DFT results

Q: What does PBEsol on rescaled r²SCAN geometries give for the substitutional Ru-Ru pair on Cu sites in cubic Cu (space group #225) (108-site supercell, pair separation 4.39 Å, lattice-site separation 4.37 Å, 2 common host neighbors) (remark: the same calculation in r2SCAN missed its lab check on indium's pairs in Cu and Ag; the interaction reaches far, so further shells and periodic images may matter)?
A: The binding energy Eb (positive values indicate an attractive interaction) is -0.080 eV.

Task: estimate the r²SCAN + Landauer transport result for a C11b MoSi2 bicrystal with S-for-Mo substitution at its (112)[1-10] symmetric tilt boundary (with 4.89 solute atoms per square nanometre) (remark: this method missed its lab check on pure metals' clean boundaries; the functionals differ widely on the added resistance; may not be converged; sensitive to the cell, as the crystal has few channels).
Answer: increase in resistance-area product over the clean boundary 17.2 fΩ m², areal resistance 32.1 fΩ m², mean probability of electron backscattering at the interface 80.7 % and specific Landauer conductance (per unit area) 0.02514 ×10¹⁵ S/m²

Q: What does transition-state theory on HSE06-D3(BJ)//r²SCAN+rVV10 give for the reaction O-H* + Ru(tmm)(CO)3 → O-Ru(CO)3(tmm·H)* (Ru(tmm)(CO)3 = tricarbonyl(trimethylenemethane)ruthenium) at a full inhibitor layer of butanethiol (bound by BuSH + OH* → C4H9S* + H2O; 3.1 per nm²) on amorphous Ta2O5 with 4.7 OH per nm² (1.27 nm² cell, gas at 10 Pa) (remark: not checked against measurements; one patch of a glass that a learned potential made; the product can fall back, so it assumes a further step that takes 1 s; the slab has a lower form; with estimated vibrations)?
A: The log10(net TOF / s⁻¹) at 150 °C, without competing reactions is -12.8, the log10(net TOF / s⁻¹) at 250 °C, without competing reactions is -10.7 and the log10(net TOF / s⁻¹) at 350 °C, without competing reactions is -10.7.

Q: What does r²SCAN+rVV10 give for the reaction Si-O + NH3 → Si-NH2 + H-O of one molecule with one Si-O bond in methylated silica glass (SiCOH) with three Si atoms per methyl group (simulation cell Si30C10O55H30) (for cleavage of one 1.62 Å bond selected for a low transition-state energy, where the attacked Si has 4 O neighbors and the departing O has 2 Si neighbors, with an Si–O–Si angle of 122°) (remark: the glass is a bond-switching model)?
A: The calculated Γ-point band gap of the cell before the molecule is introduced is 6.27 eV, the calculated Eg(Γ) at the transition state is 5.87 eV and the calculated HOMO–LUMO gap of the product cell at Γ is 5.86 eV.

Task: estimate the r²SCAN+rVV10 result for one Ne atom in a-HfSiO4 (saddle point at the diffusion bottleneck in one simulation cell, ring of 4 Hf + 2 Si + 6 O, center 1.99 Å from the nearest unperturbed host atom, closest contact d(Ne–O) = 2.41 Å) (remark: a learned potential made the glass).
Answer: highest harmonic frequency of the guest (host atoms fixed) 290 1/cm and harmonic wavenumber ν̃ of the 2nd highest guest mode in a rigid glass matrix 160 1/cm

Task: estimate the r²SCAN+rVV10 result for a ferroelectric o-phase (Pca21) Hf0.5Zr0.5O2 (001) layer between two grounded Ti-terminated TiN (111) contacts (8 cation planes thick, ordered alloy, rock-salt TiN strained to fit the film, abrupt single-domain model, polarization counted from cubic fluorite, polarized from bottom to top, with one O moved from the film's outermost layer into the electrode at the bottom interface, one per 79 Å², neutral cell, planes counted from the interface that the polarization points away from) (remark: not checked against measurements; an electrode reconstructed; the vacancy moved or changed its form; the defect is spread over several sites; the film became distorted at an interface).
Answer: band shift due to the defect at cation plane 1, relative to EF 0.10 eV, band shift due to the defect at cation plane 2, relative to EF 0.06 eV, band shift due to the defect at cation plane 3, relative to EF 0.06 eV, band shift due to the defect at cation plane 4, relative to EF 0.04 eV, band shift due to the defect at cation plane 5, relative to EF 0.02 eV and band shift due to the defect at cation plane 6, relative to EF 0.01 eV

Q: What does r²SCAN+rVV10 give for a substrate-free HfO2 film 12 cation layers thick, cut parallel to the (101) plane of the non-polar Pbcn crystal (Miller indices referred to a 4.9 × 5.7 × 5.2 Å cell, clean surface) (remark: not checked against measurements)?
A: The ⟨q_Bader⟩ of cations in cation layer 1 (surface layer = 1, average of both faces) is 2.61 e, the ⟨q_Bader⟩ of cations in cation layer 2 (surface layer = 1, average of both faces) is 2.64 e, the ⟨q_Bader⟩ of cations in cation layer 3 (surface layer = 1, average of both faces) is 2.65 e, the ⟨q_Bader⟩ of cations in cation layer 4 (surface layer = 1, average of both faces) is 2.67 e, the ⟨q_Bader⟩ of cations in cation layer 5 (surface layer = 1, average of both faces) is 2.67 e and the ⟨q_Bader⟩ of cations in cation layer 6 (surface layer = 1, average of both faces) is 2.67 e.

Q: What does r²SCAN on r²SCAN+rVV10 geometries give for the reaction Al-O + H2O → Al-OH + H-O of one molecule with one Al-O bond in a-Al2O3 (one bond chosen for a low-lying TS, d(Al–O) = 1.72 Å, ∠Al–O–Al = 127° and 148° from this bond, 4 O on the attacked Al, 3 Al on the leaving O) (remark: barely checked against measurements; a learned potential made the glass; other bonds change too; probably about 0.2 eV too low, to judge by coupled cluster on molecules; the search is unsure in glasses with a metal; includes the molecule's move from another atom, where it may react more easily; the attacked bond doesn't fully break; a higher saddle may lie on the way)?
A: The activation energy Ea from the lowest-energy pre-reaction state at the bond is 0.48 eV.

Q: What does PBEsol on r²SCAN geometries give for Ti impurity in tetragonal WSi2 (space group #139) (chemical potentials bounded by the elemental phases or spontaneous vacancy formation, competing compounds not considered) (remark: not checked against measurements; may not be converged with the cell's size; this route is in doubt)?
A: The equilibrium Ea for interstitial diffusion from the ground-state site, W-rich is 7.99 eV and the equilibrium Ea for interstitial diffusion from the ground-state site, Si-rich is 9.33 eV.

Task: estimate the transition-state theory on rev-vdW-DF2//r²SCAN+rVV10 result for the reaction O-H* + MoF6 → O-MoF5* + HF at a full inhibitor layer of trimethoxy(propyl)silane (bound by Si(nPr)(OMe)3 + H* → SiC5H13O2* + CH4O; 2.8 per nm²), less one molecule per cell, on OH-terminated amorphous SiO2 (4.1 OH nm⁻²) (surface cell area 1.45 nm², p = 10 Pa) (remark: not checked against measurements; one patch of a glass that a learned potential made; the slab has a lower form; with estimated vibrations).
Answer: Arrhenius activation energy of the reaction from the adsorbed state at 400 °C 1.02 eV, log10 of the rate constant from the adsorbed state in s⁻¹ at 400 °C 3.4, log10(k_rev/s⁻¹) at 400 °C 8.3 and log10 of the reactive sticking probability at 400 °C -9.7

Task: estimate the HSE06+rVV10 on r²SCAN+rVV10 geometries result for one Cu atom on free-standing monolayer 1T-ZrS2 with two S vacancies, one in each face and as close as they can be (where it lands, in a periodic sheet of 46 atoms).
Answer: HOMO energy relative to the vacuum level on the atom's side -5.22 eV and ε_LUMO relative to E_vac on the atom's side -4.94 eV

Task: estimate the LDA result for sphalerite-type AlN with Ca and Ti occupying 12.5% and 12.5% of the cation sublattice, respectively (fully relaxed Al36Ca6Ti6N48 supercell, one special quasi-random structure) (remark: not checked against measurements).
Answer: energy difference from the wurtzite phase, E − E_wurtzite 56.8 meV per formula unit

Q: What does r²SCAN+rVV10 give for the reaction Si-H* + Mo(NtBu)2(NMe2)2 → Si-Mo(NtBu)2(NMe2)* + HNMe2 (ligand exchange on a hydrogen-ended surface) on H-terminated Si(100)-(2×1) with one H per dimer atom (slab model with a 1.18 nm² lateral cell) (remark: not checked against measurements)?
A: The adsorption energy before reaction (negative if bound) is -0.74 eV and the reaction energy with both reactants and products at infinite separation is -0.46 eV.

Q: What does r²SCAN + T-matrix and Boltzmann transport give for B_Si in 4H-SiC (4H, hex. Si site, net charge -1, 1E+20 defects/cc, excl. free-carrier scattering) (remark: this method missed its lab check on dopants that give free carriers; the defect's scattering is probably a little low)?
A: The mode-averaged phonon-defect scattering rate at 2 THz with only the interatomic force constants (IFCs) perturbed is 0.0097 ns⁻¹, the mode-averaged phonon-defect scattering rate at 3 THz with only the interatomic force constants (IFCs) perturbed is 0.054 ns⁻¹, the mode-averaged phonon-defect scattering rate at 4 THz with only the interatomic force constants (IFCs) perturbed is 0.19 ns⁻¹, the mode-averaged phonon-defect scattering rate at 6 THz with only the interatomic force constants (IFCs) perturbed is 1.4 ns⁻¹, the mode-averaged phonon-defect scattering rate at 8 THz with only the interatomic force constants (IFCs) perturbed is 8.0 ns⁻¹ and the mode-averaged phonon-defect scattering rate at 12 THz with only the interatomic force constants (IFCs) perturbed is 38 ns⁻¹.

Task: estimate the transition-state theory on r²SCAN-D4//PBE0-D3(BJ) result for the gas-phase reaction ZnEt2 + H2O → ZnEt(OH) + C2H6 (remark: not checked against measurements; the barrier from the reactants' complex may be much higher).
Answer: log10 of the pseudo-first-order rate constant in s⁻¹ at 100 Pa of co-reactant and 200 °C -4.0, log10 of the pseudo-first-order rate constant in s⁻¹ at 100 Pa of co-reactant and 300 °C -2.8 and log10 of the pseudo-first-order rate constant in s⁻¹ at 100 Pa of co-reactant and 400 °C -2.0

Q: What does r²SCAN+rVV10 give for one He atom in amorphous Si2N2O (at one cell's lowest site, centred 2.58 Å from the nearest atom of the undisturbed glass, closest contact He to O 2.60 Å, at rest) (remark: a learned potential made the glass)?
A: The net atomic charge on He (Bader) is -0.02 e, the max. glass-atom displacement is 0.03 Å and the glass-network distortion energy ΔE_dist is 0.00 eV.

Task: estimate the HSE06 ΔSCF on r²SCAN geometries result for O_As in AlAs (charge -1, atom: O with 3 Al at 1.84 to 1.98 Å, part of the defect) (remark: such values missed their lab check).
Answer: O 1s core-level shift with respect to O_As in the +1 charge state -1.31 eV

Q: What does rev-vdW-DF2 give for Rh(CH3C(O)CHC(CH2)O)(CO)2 adsorbed on Rh(211) (remark: this method missed its lab check)?
A: The formation energy relative to Rh(s), CH4(g), H2O(g) and H2(g) is 5.89 eV.

Task: estimate the harmonic transition-state theory on rev-vdW-DF2 result for the reaction AlH2(acac)* → AlH2* + acac* on Al-terminated RuAl(100) (acac: acetylacetonate) (remark: this method missed its lab check on barriers; an earlier saddle may be higher).
Answer: log10 of the forward rate constant in s⁻¹ at 200 °C -1.4, log10 of the forward rate constant in s⁻¹ at 300 °C 1.6, log10 of the forward rate constant in s⁻¹ at 400 °C 3.7, 300 °C reverse rate constant per site at unit coverages, log10(k/s⁻¹) 9.6 and base-10 logarithm of the reactive sticking coefficient at 300 °C 0.0

Task: estimate the B2GP-PLYP-D3(BJ)//ωB97X-D3(BJ) result for gaseous MoCl2Br3 (name: tribromodichloromolybdenum) (remark: not checked against measurements).
Answer: ionisation energy (vertical) 8.55 eV, EA_v 3.29 eV, EA_ad 3.95 eV and anion vertical detachment energy 3.96 eV

Task: estimate the r2SCAN result for the Sc adatom on Al-terminated L12 Al3Sc(110) (most stable bulk-truncated termination) (remark: not checked against measurements; its lowest form is Sc on Al's site plus Al adatom; uses lower magnetic states in which it wasn't relaxed).
Answer: Vineyard hopping prefactor ν across [001] 11 THz and ν_imag at the saddle point (magnitude), across [001] 2.2 THz

Q: What does LAK on r²SCAN geometries give for a Ga atom (bonded to 4 O; 3.08 Å from the defect) at interstitial H (charge -1; as H on metal; nearest metals Ga at 1.6 Å, Zn at 2.0 Å, Zn at 2.4 Å, Ga at 3.1 Å and Zn at 3.1 Å) in non-crystalline InGaZnO4 formed by cooling at 3 kelvin per picosecond (remark: such values missed their lab check; a learned potential made the glass; usually not the lowest form at this charge)?
A: The ⁷¹Ga quadrupole coupling constant (C_Q) is 18.6 MHz.

Task: estimate the PBEsol result for Al_i in cubic CoSi2 (space group #225) (remark: not checked against measurements).
Answer: relative formation energy of Al (most stable site = 0) under extreme Co-rich conditions, at which a native defect forms at no energy cost 1.01 eV, relative formation energy of Al (most stable site = 0) under extreme Si-rich conditions, at which a native defect forms at no energy cost 0.58 eV and relative formation energy of Al (most stable site = 0) at chemical potentials midway between the two limits 0.80 eV

Q: What does r²SCAN+rVV10 give for wurtzite Al0.67Sc0.33N with Be on 6.25% of the cation sites and compensating vacancies on 2.08% of the N sites (stress-free, one quasi-random Al29Sc16Be3N47 cell) (remark: this method missed its lab check)?
A: The kt2 (electromechanical coupling) is 22.2 %.

Q: What does PBEsol on r²SCAN+rVV10 geometries give for an unsupported 8-cation-layer Hf0.5Zr0.5O2 (100) slab cleaved from the tetragonal P42/nmc phase (3 H2O adsorbed on each side of the slab per 37 Å² cell, Hf and Zr on alternating planes, indexed to a 3.6 × 3.6 × 5.2 Å bulk cell) (remark: not checked against measurements; it may have no barrier to the lower form; only metastable)?
A: The total energy referenced to the bulk monoclinic (P21/c) crystal and isolated H2O molecules at T = 0 K is 18.7 meV per cation.

Q: What does transition-state theory on optB88-vdW//r²SCAN+rVV10 (no better than guessing on published processes) give for the initial uptake of methylsilane with no inhibitor on pristine p(2×2) Si(100) with tilted dimers versus an amorphous Al2O3 surface with a coverage of 7.2 OH per nm² (precursor partial pressure 10 Pa) (remark: r2SCAN+rVV10 missed its lab check on sticking probabilities; first steps on ideal surfaces, not a film's selectivity; one patch of a glass that a learned potential made; the limits are for a further step that takes 1 s or no time; the slab has a lower form; this approach missed its lab check on selectivity; uptake on Al2O3 may be too high; uptake on bare Si may be too low)?
A: The lower bound on log10 of the ratio of the uptake rate on bare Si to that on Al2O3 at 600 °C is 3.0 and the log₁₀ of the bare Si to Al2O3 uptake-rate ratio at 600 °C (upper limit) is 4.2.

Q: What does transition-state theory with Eckart tunneling on ωB97M-V//ωB97X-D3(BJ) give for the gas-phase silylation SiH2Cl2 + SiH4 → SiH3SiH2Cl + HCl (remark: not checked against measurements)?
A: The base-10 logarithm of the limiting high-pressure rate constant k∞ in cm³ molecule⁻¹ s⁻¹ at 100 °C is -46.3, the base-10 logarithm of the limiting high-pressure rate constant k∞ in cm³ molecule⁻¹ s⁻¹ at 200 °C is -39.2, the base-10 logarithm of the limiting high-pressure rate constant k∞ in cm³ molecule⁻¹ s⁻¹ at 300 °C is -34.4 and the base-10 logarithm of the limiting high-pressure rate constant k∞ in cm³ molecule⁻¹ s⁻¹ at 400 °C is -31.1.

Q: What does r²SCAN+rVV10 give for SiMe3Cl adsorbed on a free monolayer of h-BN (0.74 intact molecules per nm²) (remark: not checked against measurements)?
A: The Ead (negative values indicate attraction to the surface) is -0.34 eV.

Q: What does a collision-limit estimate on r²SCAN-D4//PBE0-D3(BJ) give for the gas-phase reaction NiCl2(NCMe) → NiCl2 + MeCN (NCMe: acetonitrile) (remark: not checked against measurements)?
A: The log10 k∞ (s⁻¹), upper bound, 200 °C is 5.2, the log10 k∞ (s⁻¹), upper bound, 300 °C is 6.9 and the log10 k∞ (s⁻¹), upper bound, 400 °C is 8.2.

Task: estimate the detailed balance with unit sticking on optB88-vdW//rev-vdW-DF2 result for SiBrI3 adsorbed on Si-terminated C54-TiSi2(111) (remark: the same calculation in rev-vdW-DF2 missed its lab check on binding energies).
Answer: log10(k_des/s⁻¹) at 200 °C 9.1, log10(k_des/s⁻¹) at 300 °C 10.5 and log10(k_des/s⁻¹) at 400 °C 11.4

Q: What does r²SCAN-D4/SMD//B3LYP-D4 give for HF2⁻ attack on a Si(OH)F2-OSiH3 cluster representing SiO2 with Si–O bond rupture in aqueous medium (4 extra explicit H2O, [etchant] = 1 M, associative pathway) (remark: this method missed its lab check; the change with temperature is unreliable)?
A: The log10 of the per-bond transition state theory rate in s⁻¹ at 80 °C in 1 M etchant is 8.0.

Q: What does r2SCAN give for an O atom (of a hydroxyl; neighbours Ga at 2.03 Å (which has 6 O), In at 2.18 Å (4 O), In at 2.22 Å (6 O); H at 0.971 Å; 0.97 Å from the defect) at interstitial H (charge -1; as a hydroxyl; nearest metals Ga at 2.3 Å, In at 2.5 Å, In at 2.5 Å, In at 2.8 Å and Ga at 2.9 Å) in amorphous multicomponent oxide with In, Ga and Zn cations in a mole ratio of 3:1:1 (remark: such values missed their lab check; a learned potential made the glass; it may ionize in a larger cell; metals trap two of the electrons, and in HSE06 such forms are almost never as stable as charge +1; includes a lasting rearrangement of the glass)?
A: The ¹⁷O NMR quadrupolar coupling parameter C_Q is -5.75 MHz and the asymmetry parameter η of the electric field gradient tensor is 0.33.